Crystal & Space group & System & Method & Theoretical E$_{g}$^dir [eV] \\
\hline
ordered In$_{0.5}$Al$_{0.5}$P$_{0.75}$As$_{0.25}$ & P-4m2, No. 115 & ε = +3% along [110], all other strain components zero & DD-r²SCANH & 2.014 \\